DFT results

Compound & Space group & Case & Theory & Result \\
\hline
silicon monoarsenide (SiAs) & P2$_1$/m & - & DFT-r2SCAN & atomic volume 24.9 Å³/atom \\
α-germanium(II) telluride & R3m & temperature: 900, bands: hse06, carriers: electrons, doping: 19 & phonons at Γ and the response to a field (r²SCAN) & ε$_{static}$ as supplied to AMSET 59.1; effective POP energy 20 meV \\
Ti2NbGaH & P4/mmm & (001) surface & DFT-PBEsol & surface energy 2.17 J/m2 \\
Hf$_2$Au$_3$ & I4/mmm & - & r²SCAN+rVV10 & density ρ 16.94 g/cm³; energy above the convex hull of competing phases 64 meV atom⁻¹; energy of cohesion 5.51 eV/atom; total DOS at the Fermi energy 0.65 per eV per atom \\
BaSrIn$_4$I$_8$ & I$\bar{4}$ & - & r²SCAN+rVV10 & incompressibility 21 GPa \\
Si$_3$F$_{10}$ & P1 & - & DFT-HSE06 & calculated smallest valence-to-conduction band separation at the same k-point 3.13 eV; density ρ 1.79 g/cm³; energy above the convex hull of competing phases 48 meV atom⁻¹ \\
V$_2$CrMnSi & R3m & - & DFT-r2SCAN & net magnetization 0.00 μ_B/atom \\
Ba$_2$TbInSe$_5$ & Cmc2$_1$ & - & r²SCAN+rVV10 & atomic volume 29.8 Å³/atom \\
Be$_2$ScTaO$_6$ & R$\bar{3}$ & - & DFT-r2SCAN & G-modulus 108 GPa; tensile modulus 275 GPa \\
Ag$_2$HgGeSeS$_3$ & Cm & (001) face & DFT-r2SCAN & surface energy 0.28 J/m2 \\
NiIr$_2$ & Pnma & - & DFT-HSE06 & atomic volume 13.3 Å³/atom \\
NiNbSbO$_6$ & P$\bar{4}$2$_1$m & - & r²SCAN+U & wavenumber of the softest optical phonon 43 cm-1 \\
CaF2-type platinum dialuminide & - & (331) face & DFT-r2SCAN & surface energy 1.49 J/m2 \\
tricalcium dinitride (Ca$_3$N$_2$) & Ia$\bar{3}$ & (111) face & DFT-r2SCAN & surface energy 0.78 J/m2 \\
Li$_2$AuPO$_4$ & Pmn2$_1$ & - & DFT-HSE06 & net magnetization 0.00 μ_B/atom \\
chalcopyrite cadmium silicon diarsenide & - & (101) face & r²SCAN+rVV10 & surface energy 0.90 J/m2 \\